First-principles data

| crystal | symmetry | functional | remark | highest optical phonon frequency at Γ [cm-1] |
|---|---|---|---|---|
| CuAlF6 | R-3 | GGA-PBEsol | without LO-TO splitting | 588 |
| RhPt4 | I4/m | SevenNet-l3i5 (machine-learned potential) | without LO-TO splitting | 145 |